First-principles data

[DD-r2SCAN] monoclinic hafnium oxide (P2_1/c), point defect Ru_{Hf}, most favourable atomic arrangement for each defect charge (remark: the supercell may bias an open shell's anisotropy; not checked against measurements): lowest principal value of the force dipole tensor at defect charge q = -1, Fermi level at the top of the valence band (positive when it dilates the crystal) = -5.9 eV, middle of the three eigenvalues of the elastic dipole P, charge state q = -1, Fermi level pinned at the VBM, P > 0 for expansion = 0.8 eV, elastic dipole tensor, max. principal value (q = -1, EF at VBM, > 0 for expansion) = 4.4 eV
[HSE06] 4H-silicon carbide, point defect W_{i}, at the lowest point of the migration energy curve (remark: a rival form or path lies close; not checked against measurements): lowest principal value of the force dipole tensor at defect charge q = 0 (positive when it dilates the crystal) = 6.8 eV, middle principal value of the elastic dipole tensor Pij at q = 0 (positive = expands the crystal) = 28.8 eV, highest principal component of the elastic dipole tensor, P_max (charge state 0, positive for expansion of the host) = 28.8 eV
[r²SCAN] beta-gallium oxide (C2/m), V_{Ga}-Zr_{Ga} pair, at the lowest point of the migration energy curve (remark: depends on the cell's size; a rival form or path lies close; not checked against measurements): lowest principal value of the force dipole tensor at defect charge q = -2, Fermi level at the top of the valence band (positive when it dilates the crystal) = 3.1 eV, middle of the three eigenvalues of the elastic dipole P, charge state q = -2, Fermi level pinned at the VBM, P > 0 for expansion = 8.9 eV, elastic dipole tensor, max. principal value (q = -2, EF at VBM, > 0 for expansion) = 19.0 eV
[r²SCAN] theta-TaN (P-6m2), Ir on Ta's site (remark: a doubtful electronic state; not checked against measurements): lowest principal elastic dipole moment (positive sign: defect expands the lattice) = 2.5 eV, intermediate eigenvalue of the elastic dipole tensor (positive for lattice expansion) = 2.5 eV, maximum eigenvalue of the elastic dipole tensor Pij (positive = expansive) = 3.9 eV
[HSE06] theta-alumina, point defect Hf_{Al}, most favourable atomic arrangement for each defect charge (remark: the supercell may bias an open shell's anisotropy; not checked against measurements): lowest principal value of the force dipole tensor at defect charge q = 0 (positive when it dilates the crystal) = 10.4 eV, middle principal value of the elastic dipole tensor Pij at q = 0 (positive = expands the crystal) = 15.5 eV, highest principal component of the elastic dipole tensor, P_max (charge state 0, positive for expansion of the host) = 19.2 eV
[HSE06] zinc-blende indium phosphide (F-43m), point defect H_{i}, most favourable atomic arrangement for each defect charge: lowest principal value of the force dipole tensor at defect charge q = +1, Fermi level at the top of the valence band (positive when it dilates the crystal) = 5.1 eV, middle of the three eigenvalues of the elastic dipole P, charge state q = +1, Fermi level pinned at the VBM, P > 0 for expansion = 5.1 eV, elastic dipole tensor, max. principal value (q = +1, EF at VBM, > 0 for expansion) = 8.4 eV
[DD-r2SCAN] InGaZnO4 (P2/m), Zn on Ga's site next to a vacancy of O, with its cations ordered, in its lowest form at each charge (remark: not checked against measurements): lowest principal value of the force dipole tensor at defect charge q = +1, Fermi level at the top of the valence band (positive when it dilates the crystal) = 3.5 eV, middle of the three eigenvalues of the elastic dipole P, charge state q = +1, Fermi level pinned at the VBM, P > 0 for expansion = 4.6 eV, elastic dipole tensor, max. principal value (q = +1, EF at VBM, > 0 for expansion) = 8.3 eV
[DD-r2SCAN] C (Fd-3m), B on C's site next to a vacancy of C, in its lowest form at each charge: lowest principal value of the force dipole tensor at defect charge q = -1, Fermi level at the top of the valence band (positive when it dilates the crystal) = -8.4 eV, middle of the three eigenvalues of the elastic dipole P, charge state q = -1, Fermi level pinned at the VBM, P > 0 for expansion = 9.6 eV, elastic dipole tensor, max. principal value (q = -1, EF at VBM, > 0 for expansion) = 9.6 eV
[DD-r2SCAN] rutile germanium dioxide, point defect Mo_{Ge}, most favourable atomic arrangement for each defect charge (remark: the supercell may bias an open shell's anisotropy; not checked against measurements): lowest principal value of the force dipole tensor at defect charge q = 0 (positive when it dilates the crystal) = 8.7 eV, middle principal value of the elastic dipole tensor Pij at q = 0 (positive = expands the crystal) = 11.9 eV, highest principal component of the elastic dipole tensor, P_max (charge state 0, positive for expansion of the host) = 17.7 eV
[PBEsol] B20 CoSi (P213), W on Co's site (remark: not checked against measurements): lowest principal elastic dipole moment (positive sign: defect expands the lattice) = 15.8 eV, intermediate eigenvalue of the elastic dipole tensor (positive for lattice expansion) = 15.8 eV, maximum eigenvalue of the elastic dipole tensor Pij (positive = expansive) = 16.1 eV
[DD-r2SCAN] monoclinic zirconia, point defect Cu_{Zr}, most favourable atomic arrangement for each defect charge (remark: the spin is unsure; not checked against measurements): lowest principal value of the force dipole tensor at defect charge q = -1, Fermi level at the top of the valence band (positive when it dilates the crystal) = -8.2 eV, middle of the three eigenvalues of the elastic dipole P, charge state q = -1, Fermi level pinned at the VBM, P > 0 for expansion = 0.6 eV, elastic dipole tensor, max. principal value (q = -1, EF at VBM, > 0 for expansion) = 1.0 eV
[DD-r2SCAN] rutile tin dioxide (P4_2/mnm), point defect Si_{Sn}, most favourable atomic arrangement for each defect charge (remark: not checked against measurements): lowest principal value of the force dipole tensor at defect charge q = 0 (positive when it dilates the crystal) = -25.5 eV, middle principal value of the elastic dipole tensor Pij at q = 0 (positive = expands the crystal) = -18.8 eV, highest principal component of the elastic dipole tensor, P_max (charge state 0, positive for expansion of the host) = -17.0 eV
[r²SCAN] anatase (titanium dioxide), point defect Ni_{Ti}, most favourable atomic arrangement for each defect charge (remark: the supercell may bias an open shell's anisotropy; not checked against measurements): lowest principal value of the force dipole tensor at defect charge q = -2, Fermi level at the top of the valence band (positive when it dilates the crystal) = -1.4 eV, middle of the three eigenvalues of the elastic dipole P, charge state q = -2, Fermi level pinned at the VBM, P > 0 for expansion = 7.1 eV, elastic dipole tensor, max. principal value (q = -2, EF at VBM, > 0 for expansion) = 7.1 eV
[DD-r2SCAN] hafnon (hafnium silicate), point defect F_{O}, most favourable atomic arrangement for each defect charge (remark: a doubtful state; not checked against measurements): lowest principal value of the force dipole tensor at defect charge q = -1, Fermi level at the top of the valence band (positive when it dilates the crystal) = 3.1 eV, middle of the three eigenvalues of the elastic dipole P, charge state q = -1, Fermi level pinned at the VBM, P > 0 for expansion = 4.7 eV, elastic dipole tensor, max. principal value (q = -1, EF at VBM, > 0 for expansion) = 17.5 eV
[DD-r2SCAN] low quartz (silica), point defect Fe_{i}, most favourable atomic arrangement for each defect charge (remark: the supercell may bias an open shell's anisotropy; not checked against measurements): lowest principal value of the force dipole tensor at defect charge q = +2, Fermi level at the top of the valence band (positive when it dilates the crystal) = -1.8 eV, middle of the three eigenvalues of the elastic dipole P, charge state q = +2, Fermi level pinned at the VBM, P > 0 for expansion = -0.6 eV, elastic dipole tensor, max. principal value (q = +2, EF at VBM, > 0 for expansion) = 4.8 eV
[HSE06] sinoite (disilicon dinitride oxide), V_{Si}-V_{N} pair, most favourable atomic arrangement for each defect charge (remark: the supercell may bias an open shell's anisotropy; not checked against measurements): lowest principal value of the force dipole tensor at defect charge q = 0 (positive when it dilates the crystal) = -43.7 eV, middle principal value of the elastic dipole tensor Pij at q = 0 (positive = expands the crystal) = -0.7 eV, highest principal component of the elastic dipole tensor, P_max (charge state 0, positive for expansion of the host) = 0.8 eV
[r²SCAN] diamond cubic silicon, Mn_{i}-Ga_{Si} pair, most favourable atomic arrangement for each defect charge: lowest principal value of the force dipole tensor at defect charge q = 0 (positive when it dilates the crystal) = 3.8 eV, middle principal value of the elastic dipole tensor Pij at q = 0 (positive = expands the crystal) = 4.9 eV, highest principal component of the elastic dipole tensor, P_max (charge state 0, positive for expansion of the host) = 5.0 eV
[r²SCAN] alpha-gallium nitride, point defect Sr_{Ga}, most favourable atomic arrangement for each defect charge (remark: not checked against measurements): lowest principal value of the force dipole tensor at defect charge q = +1, Fermi level at the top of the valence band (positive when it dilates the crystal) = 16.0 eV, middle of the three eigenvalues of the elastic dipole P, charge state q = +1, Fermi level pinned at the VBM, P > 0 for expansion = 21.2 eV, elastic dipole tensor, max. principal value (q = +1, EF at VBM, > 0 for expansion) = 21.2 eV
[DD-r2SCAN] wurtzite aluminum nitride, H_{i}-C_{N} pair, most favourable atomic arrangement for each defect charge (remark: the pair may not be bound; not checked against measurements): lowest principal value of the force dipole tensor at defect charge q = -2, Fermi level at the top of the valence band (positive when it dilates the crystal) = 2.3 eV, middle of the three eigenvalues of the elastic dipole P, charge state q = -2, Fermi level pinned at the VBM, P > 0 for expansion = 17.8 eV, elastic dipole tensor, max. principal value (q = -2, EF at VBM, > 0 for expansion) = 18.2 eV
[HSE06] zinc-blende Si0.5Ge0.5, point defect C_{i}, ordered phase of the alloy, minimum-energy defect configuration at each q (remark: not checked against measurements): lowest principal value of the force dipole tensor at defect charge q = -1, Fermi level at the top of the valence band (positive when it dilates the crystal) = -5.9 eV, middle of the three eigenvalues of the elastic dipole P, charge state q = -1, Fermi level pinned at the VBM, P > 0 for expansion = 3.9 eV, elastic dipole tensor, max. principal value (q = -1, EF at VBM, > 0 for expansion) = 15.4 eV
[PBEsol] tungsten (Im-3m), V_{W}-Ru_{W} pair, at the lowest point of the migration energy curve (remark: this method missed its lab check): lowest principal elastic dipole moment (positive sign: defect expands the lattice) = -15.7 eV, intermediate eigenvalue of the elastic dipole tensor (positive for lattice expansion) = -15.1 eV, maximum eigenvalue of the elastic dipole tensor Pij (positive = expansive) = -15.1 eV
[DD-r2SCAN] α-germanium, F_{i}-B_{Ge} pair, most favourable atomic arrangement for each defect charge (remark: the pair may not be bound): lowest principal value of the force dipole tensor at defect charge q = -2, Fermi level at the top of the valence band (positive when it dilates the crystal) = -6.6 eV, middle of the three eigenvalues of the elastic dipole P, charge state q = -2, Fermi level pinned at the VBM, P > 0 for expansion = -6.2 eV, elastic dipole tensor, max. principal value (q = -2, EF at VBM, > 0 for expansion) = -5.6 eV
[r²SCAN] beta-silicon nitride (P6_3/m), point defect Al_{i}, at the lowest point of the migration energy curve (remark: not checked against measurements): lowest principal value of the force dipole tensor at defect charge q = +3, Fermi level at the top of the valence band (positive when it dilates the crystal) = 1.2 eV, middle of the three eigenvalues of the elastic dipole P, charge state q = +3, Fermi level pinned at the VBM, P > 0 for expansion = 1.2 eV, elastic dipole tensor, max. principal value (q = +3, EF at VBM, > 0 for expansion) = 3.7 eV
[PBEsol] α-titanium, V_{Ti}-Mg_{Ti} pair, at the lowest point of the migration energy curve (remark: a rival form or path lies close; this method missed its lab check): lowest principal elastic dipole moment (positive sign: defect expands the lattice) = -4.1 eV, intermediate eigenvalue of the elastic dipole tensor (positive for lattice expansion) = -1.8 eV, maximum eigenvalue of the elastic dipole tensor Pij (positive = expansive) = -1.6 eV